| compound | symmetry | case | functional | remark | result | lab value |
|---|---|---|---|---|---|---|
| monoclinic KBiO₂ | C2/c, #15 | - | r²SCAN | - | static k value 12 | - |
| Cs2PdBr3Cl | Amm2 | - | LC-ωPBE | - | Debye temperature Θ_D from the average sound velocity 116.6 K | - |
| orthorhombic La₃As₂O | Immm, #71 | - | LAK | - | D(E) averaged from about 0.2 eV below to about 0.2 eV above E_F 0.294 states/eV per atom | - |
| triclinic Sb₃P | P-1, #2 | - | r2SCAN-L | doubtful: it includes the strain energy of another functional's geometry | enthalpy of formation 0.1 eV atom⁻¹ | - |
| double perovskite Sr₂AlNbO₆ | - | -0.8% strain applied along the [110] axis | GGA-PBEsol | - | strain energy per atom 0.673 meV atom⁻¹; uniaxial stress (tension positive) -2.311 GPa | - |
| wurtzite GaP | P63mc | +1.5% biaxial strain in the (10-10) plane | r2SCAN+D3(BJ)-ATM | - | minimum optical phonon frequency ω_min at the Γ point (imaginary modes negative) 83.18 cm⁻¹; average electronic part of the relative permittivity 9.266; orientationally averaged refractive index in the long-wavelength limit 3.044 | unstrained GaP (F-43m): refractive index = 3.3 (300 K); unstrained GaP (zincblende, F-43m): electronic permittivity = 9.11 (300 K, derived from refractive index data) |
| tetragonal MgTaGe | P4/nmm, #129 | - | MS1 | - | enthalpy of formation -0.2 eV atom⁻¹ | - |
| trigonal Zr₃S₄Te₂ | P3m1, #156 | biaxially strained by -1% in the (0001) plane | optB88-vdW | - | D(E) averaged from about 0.2 eV below to about 0.2 eV above E_F 0.262 states/eV per atom | - |
| monoclinic Pb₄Mg₂S₃Se₃ | C2/m, #12 | - | HSE | - | volume 25 Å³ per atom | - |
| trigonal Ge₅Si | P-3m1, #164 | - | PET-OMAD-S (machine-learned potential) | - | average lattice thermal conductivity at 300 K 28.11 W/(m·K); κ_L perpendicular to c at 300 K 31.36 W/(m·K); lattice contribution to the c-axis thermal conductivity at 300 K 21.61 W/(m·K); mean κ_lat of the monoisotopic crystal at T = 300 K 31.33 W/(m·K) | - |
| NbIrIn | P-62m | - | GGA-PBEsol | - | incompressibility 209 GPa | - |
| cubic Ti₂PdAu | Fm-3m, #225 | in the Sc₂PdAu lattice | PBEsol+SOC | - | D(E) averaged from about 0.2 eV below to about 0.2 eV above E_F 1.680 states/eV per atom; largest on-site spin moment 0.641 μ_B; largest single-atom μ_orb (magnitude) 0.012 μ_B | - |